| Compound | Case | Functional | Remark | Excess energy over bulk wurtzite (space group P63mc) and isolated H2O at 0 K [meV per cation] |
|---|---|---|---|---|
| a free-standing (11-20) film of 10 cation layers cut from wurtzite (P63mc) AlN | with 1 H2O taken up on each face per 27 Å² cell | r2SCAN+rVV10 | not checked against measurements | 151.4 |
| unsupported w-GaN(10-10) film (P6_3mc, 6 cation layers) | 2×1 supercell, 1 H2O adsorbed on each surface per 33 Å² cell | PBEsol on r2SCAN+rVV10 geometries | not checked against measurements | 108.9 |